{"compound": "trilithium niobate", "space_group": "I4/mmm", "system": "biaxially strained by +1.5% in the (110) plane", "method": "HSE06 hybrid DFT", "computed smallest direct gap [eV]": 2.730, "energy relative to the unstrained cell [meV/atom]": 2.918, "mean in-plane stress, positive in tension [GPa]": 3.424}
{"compound": "La₄Ir₄NiPd", "space_group": "C2/m", "method": "optB88-vdW", "density of states within about 0.4 eV of the Fermi level [states/eV per atom]": 0.636}